(100) AuCo₂V₂ surface in P4/mbm, #127, film 13.6 angstroms in thickness by r2SCAN meta-GGA -> density of states within about 0.2 eV of the Fermi level 1.201 states/eV per atom
Cu₂LaP₂, (101̄1) slab, roughly 12 angstroms thick, using the ordered phase's crystallographic axes by r2SCAN meta-GGA -> density of states within about 0.2 eV of the Fermi level 0.640 states/eV per atom
WTiN in I4₁md, #109 by r²SCAN+SOC -> density of states within about 0.2 eV of the Fermi level 0.495 states/eV per atom
Mg2Hf2Pt3 in R-3m by DFT (PBEsol) -> density of states within about 0.2 eV of the Fermi level 0.442 states/eV per atom, shear modulus (Hill average) 46.12 GPa, Young's modulus (Hill average) 123.1 GPa, elastic constant C11 211.8 GPa, elastic constant C12 115.9 GPa, elastic constant C13 87.71 GPa
(110) Zn₄Pt₅W surface in P4/mmm, #123, film 7.9 angstroms in thickness by r2SCAN meta-GGA -> density of states within about 0.2 eV of the Fermi level 0.452 states/eV per atom
AgBa₂Si, (112̄0) slab, roughly 9 angstroms thick, using the ordered phase's crystallographic axes by DFT (PBEsol) -> density of states within about 0.2 eV of the Fermi level 0.783 states/eV per atom
(101̄0) ZnPdSm surface in P6̄2m, #189, film 6.2 angstroms in thickness by DFT (PBEsol) (remark: doubtful) -> density of states within about 0.2 eV of the Fermi level 3.560 states/eV per atom
Ti3Pd4In2 in P-3m1, (10-10) surface, 7.7 Å film by PBEsol+SOC -> density of states within about 0.2 eV of the Fermi level 0.884 states/eV per atom, largest spin moment on one atom 0.577 μB, largest orbital moment on one atom, in size 0.011 μB